First-principles data

Within PBE0-D3(BJ) on r2SCAN+rVV10 geometries, the reaction Si-CH3 + HCl → Si-Cl + CH4 of one molecule with one Si-CH3 bond in low-k organosilicate glass (SiCOH) with a 1:1 CH3:Si ratio (Si₂₂C₂₂O₃₃H₆₆ supercell) (one site picked for a low-lying TS, d(Si–C) = 1.84 Å, attacked Si bound to 3 O + 1 C, leaving C to 3 H + 1 Si, ∠Si–C–X = 111°, 111°, 112°) (remark: not checked against measurements; the glass is a bond-switching model) is found to have a pre-reaction complex (PRC) formation energy from the free gas molecule and the empty glass host of -0.49 eV.

The reaction O-H* + Ru(tmm)(CO)3 → O-Ru(CO)3(tmm·H)* (Ru(tmm)(CO)3 = tricarbonyl(trimethylenemethane)ruthenium) at a full inhibitor layer of (tert-butyl)(dimethylamino)dimethylsilane (bound by SiMe2(tBu)(NMe2) + H* → SiC6H15* + C2H7N; 2.1 per nm²) on a-SiO₂ slab with 4.1 surface OH per nm² (1.45 nm² surface unit cell, gas-phase pressure of 10 Pa) was studied in transition-state theory on r2SCAN+rVV10 (remark: not checked against measurements; from a constrained structure, not a true saddle; one patch of a glass that a learned potential made; the product can fall back, so it assumes a further step that takes 1 s; the slab has a lower form; with estimated vibrations), where its log₁₀ of the net reaction rate per surface site (s⁻¹) at 150 °C, side reactions ignored equals -18.0, its log₁₀ of the net reaction rate per surface site (s⁻¹) at 250 °C, side reactions ignored equals -17.3 and its log₁₀ of the net reaction rate per surface site (s⁻¹) at 350 °C, side reactions ignored equals -16.8.